{"formula": "2H-LaBr2", "sg": "P63/mmc", "xc": "PET-OMat-S (machine-learned potential)", "remark": "doubtful: it includes the strain energy of another functional's geometry", "formation energy [eV/atom]": -1.93}
{"formula": "WMoS4", "sg": "Cm", "case": "sheet, 1 layer", "xc": "LDA", "remark": "doubtful: it includes the strain energy of another functional's geometry", "formation energy [eV/atom]": -1.02}